r²SCAN+rVV10 with HSE06 band edges gives P4/nmm BiOCl(001) on R-3m NaInS2(10-14) a valence band offset (film relative to the substrate) of -1.99 eV and a conduction band offset (film relative to the substrate) of -1.43 eV. r²SCAN+rVV10 with HSE06 band edges gives F-43m SiC(110) on Pnma BaCeO3(001) a valence band offset (film relative to the substrate) of 1.70 eV and a conduction band offset (film relative to the substrate) of 0.0274 eV.